Q: What does MACE-MPA-0 (machine-learned potential) give for orthorhombic HfOSe7Ta3 [Pmm2] (remark: doubtful: the cell and its end members may not have kept one structure)?
A: The mixing energy relative to HfTa3O8 and HfTa3Se8 in the Pmmm structure is 51.46 meV atom⁻¹.